Crystal; Symmetry; System; Functional; Remark; Result; experiment
lead monosulfide (PbS); No. 38; -; sX-LDA; -; calculated band gap 0.3 eV; PbS (phase not stated): band gap 0.41 eV (direct, bulk)
Rb3ReO4; No. 44; +2.4% uniaxial strain along [001]; TASK; -; "strong optical absorption onset E_onset at 10 μm⁻¹ 4.610 eV; optical reflectivity at a wavelength of 589 nm 8.147 %; refractive index n (λ = 589 nm) 1.799; k (589 nm) 0.000; refractive index n (λ = 193 nm) 2.387; k (193 nm) 1.297"; -
HfTiAg10; No. 139; -1% uniaxial strain along [001]; HSE06 hybrid DFT; -; calculated band gap 0.0 eV; -
RbKSrCr2O8; R3m; +1.5% biaxial strain in the (0001) plane; HSE06 hybrid DFT; -; me* 2.65 mₑ; -
WNi7; P-6m2; -; HSE06 hybrid DFT; doubtful: a missing or small moment may come from starting with too little spin, or none; lowest zone-center optical phonon frequency (negative if imaginary) 94.58 cm⁻¹; -
Y2ScAlN4; No. 12; -; DFT-LDA; -; mean atomic volume 12 Å³/atom; -
MnIrZn4; No. 12; +1.5% uniaxial strain along [100], other dimensions held; r2SCAN meta-GGA; -; "electronic DOS in a window of about ±0.4 eV centered on the Fermi energy 0.227 states/eV per atom; largest local spin magnetic moment μ_spin 4.025 μ_B; E_strain 2.192 meV/atom; applied uniaxial stress (σ > 0 for tension) 3.354 GPa"; -
CsLi3Ta4O12; No. 204; -; HSE06 hybrid DFT; -; calculated band gap 3.2 eV; -
VTi2Si2C5; P3m1; +1.5% biaxial strain in the (11-20) plane; MACE-MPA-0 (machine-learned potential); -; mean atomic volume 12 Å³/atom; -
cubic cadmium metatitanate; -; -; DFT (PBEsol); -; "electronic DOS in a window of about ±0.2 eV centered on the Fermi energy 0.111 states/eV per atom; total energy with respect to the Pna21 structure 173.5 meV/atom"; -
MnPt2Co3; No. 12; -0.75% uniaxial strain along [010]; r2SCAN meta-GGA; doubtful; "E_strain 0.287 meV/atom; applied uniaxial stress (σ > 0 for tension) -0.865 GPa"; -
TiHf2VO8; No. 21; -2% biaxial strain in the (100) plane; r2SCAN meta-GGA; doubtful: the cells may be in different spin or electronic states, so their differences needn't come from the stated change; electronic DOS in a window of about ±0.4 eV centered on the Fermi energy 0.120 states/eV per atom; -
Y2Li2In; No. 127; -; r²SCAN-L; doubtful: it includes the strain energy of another functional's geometry; formation energy per atom -0.2 eV/atom; -
ScAl5As5Se; No. 1; -; r2SCAN meta-GGA; -; "lattice parameter along the a axis 6.514 Å; cell length b 6.519 Å; c lattice constant 6.523 Å; ρ_calc 4.651 g/cc; average nearest-neighbor distance 2.601 Å"; -
VAg3; No. 194; -; SevenNet-0 (machine-learned potential); -; formation energy per atom 0.3 eV/atom; -
Sr2SeI2; No. 166; -; r²SCAN+D3(BJ); -; "directional harmonic mean hole mass ⟨1/mh*⟩⁻¹ 0.719 mₑ; Hill-averaged shear modulus GH 10.18 GPa; E_VRH 25.62 GPa; elastic stiffness coefficient c11 42.26 GPa; elastic stiffness coefficient c12 10.83 GPa"; -
La2Cu2O5; No. 55; +0.8% biaxial strain in the (100) plane; HSE06 hybrid DFT; -; "electronic DOS in a window of about ±0.4 eV centered on the Fermi energy 0.173 states/eV per atom; E_strain 0.748 meV/atom; average in-plane stress (tensile positive) 1.269 GPa"; -
AlBN2; No. 115; +3% biaxial strain in the (110) plane; DFT (PBEsol); -; "directional harmonic mean hole mass ⟨1/mh*⟩⁻¹ 0.777 mₑ; E_strain 20.08 meV/atom; average in-plane stress (tensile positive) 13.08 GPa"; -
Co2AgCu; No. 51; -; r2SCAN meta-GGA; -; "electronic DOS in a window of about ±0.4 eV centered on the Fermi energy 0.589 states/eV per atom; spin polarization ratio near the Fermi energy -53.56 %; largest local spin magnetic moment μ_spin 1.924 μ_B; energy difference ΔE with respect to the P4mm ordered configuration 0.630 meV/atom"; -
SnNb2O6; C2/c; -; HSE06 hybrid DFT; -; calculated direct gap Eg,dir 2.649 eV; -
CsY2TlS4; No. 187; on the lattice of CsY2TlSe4; DFT-LDA; -; calculated band gap 1.9 eV; -
Ca4CdPb2; No. 166; -; N12; -; "elastic stiffness coefficient c44 14.00 GPa; Poisson's ratio from the Hill-averaged bulk and shear moduli 0.249; longitudinal wave velocity of the polycrystalline aggregate 3.241 km/s; shear sound speed (polycrystalline) 1.874 km/s; Debye characteristic temperature from elastic data 195.8 K"; -
MnPt7; No. 139; +1% uniaxial strain along [110]; N12; -; "electronic DOS in a window of about ±0.2 eV centered on the Fermi energy 1.161 states/eV per atom; spin polarization ratio near the Fermi energy 21.38 %; largest local spin magnetic moment μ_spin 3.569 μ_B"; -
MnFe2Pt9; P4/mmm; -; HSE06 hybrid DFT; not the ground state; calculated band gap 0.0 eV; -
Mn2AlSi; I4/mmm; spins ferromagnetic; r2SCAN meta-GGA; -; formation energy per atom -0.3 eV/atom; -
arsenic(V) chloride (AsCl5); No. 194; on the lattice of SbCl5; r²SCAN+D3(BJ); doubtful; directional harmonic mean hole mass ⟨1/mh*⟩⁻¹ 4.427 mₑ; -
In4AlP2Sb3; No. 44; -; AM05; doubtful: it includes the strain energy of another functional's geometry; formation energy per atom -0.1 eV/atom; -
C8H6O2; No. 14; -; r²SCAN+D3(BJ); -; average distance from the O site to its 2 nearest neighbors 1.365 Å; -
Ag2AlGaO4; No. 10; -; DFT (PBEsol); without LO-TO splitting; highest-frequency Γ mode without LO–TO splitting 672 cm⁻¹; -
Zr6CBi; No. 148; -; SevenNet-0 (machine-learned potential); without LO-TO splitting; highest-frequency Γ mode without LO–TO splitting 494 cm⁻¹; -
C8H26Al2N4; No. 2; at 3 GPa; r²SCAN+D4; doubtful: the cell isn't fully relaxed; calculated direct gap Eg,dir 4.357 eV; -
MoReS3Se; P3m1; at 2 GPa; rev-vdW-DF2; -; "spin polarization ratio near the Fermi energy 10.10 %; largest local spin magnetic moment μ_spin 0.290 μ_B"; -